DFT results

crystal; symmetry; case; method; remark; result
Mg2O5SrZn2; C2/m; -; MACE-MPA-0 (machine-learned potential); doubtful: the cell and its end members may not have kept one structure; energy of mixing from SrMg4O5 and SrZn4O5 in the C2/m structure -27.13 meV/atom
Sc3Ir2Ni; P4/mmm; (101) surface, 12.0 Å film; r2SCAN; -; "mean distance to the nearest neighbour 2.654 Å; distance between the film's outermost nuclei 10.74 Å; shortest distance between two atoms 2.538 Å"
C3HfTi5; C2/m; neutral V_Hf, 36-atom host supercell; HISS; -; density of states within about 0.4 eV of the Fermi level 0.433 states/eV per atom
NiTi2Zn5; I4/mmm; (100) face, thickness t = 3.8 Å; HSE06; doubtful: it includes the strain energy of another functional's geometry; surface energy 1.34 J/m²
Ca2Pd3PtSi4; P-4m2; neutral Pt_Si (site 1 of 3), 40-atom host supercell; r2SCAN; -; "mean outward shift of the defect site's first shell of neighbours 0.242 Å; largest shift of a host atom 0.255 Å"
AlO4W; Cmmm; -; LDA; -; density of states within about 0.4 eV of the Fermi level 0.203 states/eV per atom
MgInBi; Pnma; (010) surface, 10.0 Å film; r2SCAN; -; work function 3.69 eV
LuSi2NbO8; I-4; neutral Nb vacancy, 48-atom cell, from the pure elements; r2SCAN; -; defect formation energy 17.72 eV
ZrNi2Ge3; I4/mmm; (001) surface, 11.9 Å film; PET-OMat-S (machine-learned potential); -; surface energy 1.01 J/m²
IrTi2V2; I4/mmm; -; OFR2; doubtful: it includes the strain energy of another functional's geometry; energy of formation -0.46 eV per atom
AgCaGe2; Pnma; (001) face, thickness t = 11.1 Å; r2SCAN+SOC; -; density of states within about 0.2 eV of the Fermi level 0.264 states/eV per atom
Sc5SiS4; I4/m; -; PET-MAD-S 1.6 (machine-learned potential); -; energy of formation -1.90 eV per atom